DFT results

homogeneous gas reaction in which WCl$_6$ and AlI$_3$ swap ligands to yield WCl$_5$I and AlClI$_2$ by PBE0-D3(BJ)//ωB97X-D3(BJ) (remark: not checked against measurements) → reaction enthalpy ΔH$_r$ (298 K) 0.0 kJ mol⁻¹
vapor-phase SiH$_2$ insertion into a bond of Pt(CH$_3$)$_2$(CO)$_2$ producing Pt(SiH$_2$CH$_3$)(CH$_3$)(CO)$_2$ by CCSD(T)//ωB97X-D3(BJ) (remark: the same calculation in ωB97M-V missed its lab check on transition metals' reaction enthalpies) → reaction enthalpy ΔH$_r$ (298 K) -303.4 kJ mol⁻¹
gas-phase reaction CF2CO → CF2 + CO by RPBE//PBE0-D3(BJ) (remark: not checked against measurements) → heat of reaction, ΔH, at 298 K 31.3 kJ mol⁻¹
gas-phase reaction CH2C(OH)CHCO → CH2C(CH)OH + CO by CCSD(T)//PBE0-D3(BJ) (remark: not checked against measurements; a species has a lower, rearranged form) → heat of reaction, ΔH, at 298 K 277.7 kJ mol⁻¹
the gas-phase protolysis SiF4 + N2H4 → SiF3NHNH2 + HF by ωB97M-V//ωB97X-D3(BJ) → reaction enthalpy ΔH$_r$ (298 K) 66.7 kJ mol⁻¹, Gibbs free energy change for the reaction at 100 °C and 1 bar 65.5 kJ mol⁻¹, Gibbs free energy change for the reaction at 200 °C and 1 bar 65.1 kJ mol⁻¹, Gibbs free energy change for the reaction at 300 °C and 1 bar 64.5 kJ mol⁻¹, Gibbs free energy change for the reaction at 400 °C and 1 bar 63.7 kJ mol⁻¹
gas-phase reaction HfI4 + Si(OH)(OSiH3)3 → Hf(OSi(OSiH3)3)I3 + HI, second reactant: a molecular model of a lone silanol; surface modeled: silica by r²SCAN-D4//ωB97X-D3(BJ) (remark: not checked against measurements) → reaction enthalpy ΔH$_r$ (298 K) -31.3 kJ mol⁻¹
gas-phase oxidative addition IrCp + H2 → IrH2Cp by CCSD(T)//ωB97X-D3(BJ) (remark: the same calculation in ωB97M-V missed its lab check on transition metals' reaction enthalpies; strong spin-orbit coupling is left out) → reaction enthalpy ΔH$_r$ (298 K) -272.5 kJ mol⁻¹
gas-phase reaction RuH2(PF3)4 + NH3 → RuH(NH2)(PF3)4 + H2 by PBE0-D3(BJ) (remark: not checked against measurements; a species has a lower, rearranged form) → ΔrH(298 K) 192.3 kJ mol⁻¹, ΔS(298 K, 1 bar) for the reaction -32 J/(mol K)
gas-phase reaction Rh(hfac)(cod) + H2 → RhH(cod) + Hhfac, cod: 1,5-cyclooctadiene, hfac: hexafluoroacetylacetonato by ωB97M(2)//PBE0-D3(BJ) (remark: not checked against measurements) → ΔrH(298 K) 217.7 kJ mol⁻¹
homogeneous gas reaction in which TaI$_5$ and SiH$_2$Cl$_2$ swap ligands to yield TaHI$_4$ and SiHCl$_2$I by ωB97M-V//ωB97X-D3(BJ) (remark: not checked against measurements) → reaction enthalpy ΔH$_r$ (298 K) 12.9 kJ mol⁻¹, Gibbs free energy change for the reaction at 100 °C and 1 bar 4.9 kJ mol⁻¹, Gibbs free energy change for the reaction at 200 °C and 1 bar 2.4 kJ mol⁻¹, Gibbs free energy change for the reaction at 300 °C and 1 bar -0.1 kJ mol⁻¹, Gibbs free energy change for the reaction at 400 °C and 1 bar -2.8 kJ mol⁻¹
gas-phase oxidative addition of CH$_3$OH to Ru(CO)$_3$ to form RuH(CH$_3$O)(CO)$_3$ by PW6B95-D3(BJ)//ωB97X-D3(BJ) (remark: the same calculation in ωB97M-V missed its lab check on transition metals' reaction enthalpies) → reaction enthalpy ΔH$_r$ (298 K) -110.5 kJ mol⁻¹
homogeneous gas reaction in which Co(CH$_2$CHCH$_2$)(CO)$_3$ and SiH$_2$Cl$_2$ swap ligands to yield CoCl(CO)$_3$ and SiH$_2$ClCH$_2$CHCH$_2$ by CCSD(T)//ωB97X-D3(BJ) (remark: not checked against measurements; a large T1 diagnostic) → reaction enthalpy ΔH$_r$ (298 K) 86.1 kJ mol⁻¹
gas-phase reaction Zr(NHMe)(NMe2)3 → ZrH(NMe2)3 + HN=CH2 by r²SCAN-D4//PBE0-D3(BJ) (remark: not checked against measurements) → ΔrH(298 K) 202.0 kJ mol⁻¹
the gas-phase reaction TeH(NEt2) → TeH(NHEt) + C2H4 by r²SCAN-D4//PBE0-D3(BJ) (remark: not checked against measurements) → ΔrH(298 K) 80.4 kJ mol⁻¹
the gas-phase reaction CH2C(NH2)NH2 → CH2CNH2 + NH2 by PBE0-D3(BJ) (remark: not checked against measurements) → heat of reaction, ΔH, at 298 K 419.6 kJ mol⁻¹, reaction entropy change, ΔS$_r$, at 298 K and 1 bar 184 J/(mol K)
the gas-phase reaction vtms → CH3CHCH2 + Si(CH3)2, vtms: vinyltrimethylsilane, SiC5H12 by r²SCAN+rVV10//PBE0-D3(BJ) (remark: not checked against measurements) → heat of reaction, ΔH, at 298 K 276.1 kJ mol⁻¹
gas-phase ligand exchange Cu(Me-amd) + Si2H6 → CuH + CH3NC(CH3)N(CH3)SiH2SiH3, Me-amd: N,N'-dimethylacetamidinate by ωB97M-V//ωB97X-D3(BJ) (remark: not checked against measurements) → reaction enthalpy ΔH$_r$ (298 K) -13.9 kJ mol⁻¹, Gibbs free energy change for the reaction at 100 °C and 1 bar -5.2 kJ mol⁻¹, Gibbs free energy change for the reaction at 200 °C and 1 bar -2.3 kJ mol⁻¹, Gibbs free energy change for the reaction at 300 °C and 1 bar 0.6 kJ mol⁻¹, Gibbs free energy change for the reaction at 400 °C and 1 bar 3.5 kJ mol⁻¹
the gas-phase reaction Mo(O)HBr3 → MoOBr2 + HBr by PBE0-D3(BJ) (remark: not checked against measurements) → ΔrH(298 K) 68.8 kJ mol⁻¹, ΔS(298 K, 1 bar) for the reaction 160 J/(mol K)
gas-phase reaction Ga(OtBu)3 + H2S → Ga(OtBu)2(SH) + tBuOH by PBE0-D3(BJ) (remark: not checked against measurements) → ΔrH(298 K) -33.0 kJ mol⁻¹, ΔS(298 K, 1 bar) for the reaction 43 J/(mol K)
gas-phase oxidative addition IrCp(CO) + H2 → IrH2Cp(CO) by PW6B95-D3(BJ)//ωB97X-D3(BJ) (remark: the same calculation in ωB97M-V missed its lab check on transition metals' reaction enthalpies; strong spin-orbit coupling is left out) → reaction enthalpy ΔH$_r$ (298 K) -237.2 kJ mol⁻¹
gas-phase reaction Ru(C2H5)Cp(CO) + Si(OOH)(OSiH3)3 → RuH(OOSi(OSiH3)3)(C2H5)Cp(CO), second reactant: a molecular model of a hydroperoxide; surface modeled: silica by PBE0-D3(BJ)//ωB97X-D3(BJ) (remark: not checked against measurements; a species has a lower, rearranged form) → reaction enthalpy ΔH$_r$ (298 K) 2.5 kJ mol⁻¹
gas-phase H$_2$ activation by Ir(acac) leading to the oxidative addition product IrH$_2$(acac), acac: acetylacetonate by r²SCAN-D4//ωB97X-D3(BJ) (remark: the same calculation in ωB97M-V missed its lab check on transition metals' reaction enthalpies) → reaction enthalpy ΔH$_r$ (298 K) -195.7 kJ mol⁻¹
gas-phase abstraction Ru(C2H5)Cp(CO)2 + CH3 → Ru(CH3CH)Cp(CO)2 + CH4 by PBE0-D3(BJ)//ωB97X-D3(BJ) (remark: the same calculation in ωB97M-V missed its lab check on transition metals' reaction enthalpies) → reaction enthalpy ΔH$_r$ (298 K) -38.1 kJ mol⁻¹
gas-phase reaction PH2(tBu) + HF → PH(tBu)F + H2 by r²SCAN-D4//PBE0-D3(BJ) → ΔrH(298 K) -17.3 kJ mol⁻¹
gas-phase reaction SnMe3(NMe2) → SnHMe3 + MeN=CH2 by ωB97M-V//PBE0-D3(BJ) (remark: not checked against measurements) → ΔrH(298 K) 90.5 kJ mol⁻¹, Gibbs energy change on reaction at 298 K and 1 bar 44 kJ mol⁻¹, Gibbs energy change on reaction at 500 K and 1 bar 10 kJ mol⁻¹, Gibbs energy change on reaction at 700 K and 1 bar -24 kJ mol⁻¹
gas-phase reaction Cu(NEtMe) → Cu(NHMe) + C2H4 by ωB97M-V//PBE0-D3(BJ) in PySCF (remark: not checked against measurements) → ΔrH(298 K) 82.8 kJ mol⁻¹
gas-phase reaction Al(N(CH3)2)Br2 → Al(N(CH3)2)Br + Br by optB88-vdW//PBE0-D3(BJ) (remark: not checked against measurements) → heat of reaction, ΔH, at 298 K 401.5 kJ mol⁻¹
gas-phase reaction Al(C2H5)2(EtCp) → Al(C2H5)2(CH3) + cyclo[C(CH2)CHCHCHCH] by PBE0-D3(BJ) (remark: not checked against measurements) → heat of reaction, ΔH, at 298 K 172.3 kJ mol⁻¹, reaction entropy change, ΔS$_r$, at 298 K and 1 bar 203 J/(mol K)
the gas-phase reaction RhCl(cod) + SiH4 → RhH(cod) + SiH3Cl, cod: 1,5-cyclooctadiene by ωB97M(2)//PBE0-D3(BJ) (remark: not checked against measurements) → ΔrH(298 K) 59.6 kJ mol⁻¹
gas-phase reaction SiHCl$_3$ + HN(CH$_3$)$_2$ → SiCl$_3$N(CH$_3$)$_2$ + H$_2$ by r²SCAN-D4//ωB97X-D3(BJ) → reaction enthalpy ΔH$_r$ (298 K) -68.9 kJ mol⁻¹
gas-phase reaction ScBr$_3$ + HCl → ScBr$_2$Cl + HBr by PBE0-D3(BJ)//ωB97X-D3(BJ) (remark: the same calculation in ωB97M-V missed its lab check on transition metals' reaction enthalpies) → reaction enthalpy ΔH$_r$ (298 K) 1.6 kJ mol⁻¹
gas-phase reaction Pt(acac)2 → Pt(acac) + acac, acac: acetylacetonate by CCSD(T)//PBE0-D3(BJ) (remark: not checked against measurements) → heat of reaction, ΔH, at 298 K 469.5 kJ mol⁻¹